DFT results

Formula & Space group & Case & Theory & Remark & Result \\
\hline
niobium nickel selenide (Nb3NiSe6) & P6_322, hexagonal & - & RPBE & not the ground state & net spin moment 0.1 μ_B/atom \\
CaTiO3 (calcium titanate) & Amm2, orthorhombic & - & GLLB-SC & - & effective mass of electrons 0.88 m₀ \\
intermetallic RuCoAl2 & I4/mmm, tetragonal & - & SCAN & - & calculated bandgap 0.0 eV \\
Mg2Cu & P6222 & +1% uniaxial strain along [1-100] & EAM (force field) & doubtful: it relaxed to a cell whose proportions differ from the given one's by over 8% & strain energy E_s 0.241 meV atom⁻¹; uniaxial stress (tension positive) 0.397 GPa \\
In6P3As2Sb & P-4m2, tetragonal & - & SevenNet-l3i5 (machine-learned potential) & - & lowest q = 0 optical phonon frequency ν_opt (minus sign if imaginary) 37.24 cm^-1 \\
HgRuP2 & R3m & at 6 GPa & SevenNet-l3i5 (machine-learned potential) & - & volume 19 Å³/atom \\
As2Se3 (arsenic selenide) & - & two-dimensional structure & DFT-PBE & - & ionization energy 5.0 eV \\
ZrNbN2 & Pmm2 & - & PET-OMAD-S (machine-learned potential) & - & bulk elastic modulus 262 GPa \\
lanthanum antimonide (La5Sb3) & P6_3/mcm, hexagonal & - & PBE+D3(BJ) & - & volume 32 Å³/atom \\
sodium lithium oxide (Na3LiO2) & Pn-3m, cubic & - & DFT-PBEsol & - & calculated E_g (direct) 2.384 eV \\
hafnium zirconium sulfide (HfZrS4) & - & two-dimensional structure, in-plane strain: +1.5%, biaxial & DFT-r2SCAN & - & hole effective mass (harmonic mean over directions) 0.284 m₀; strain energy E_s 5.091 meV atom⁻¹; average in-plane stress σ_2D (+ tensile, − compressive) 1.433 N/m \\
gold gallium oxide (AuGaO2) & P4mm, tetragonal & - & MACE-MPA-0 (machine-learned potential) & doubtful: it includes the strain energy of another functional's geometry & ΔH_f -0.5 eV/atom \\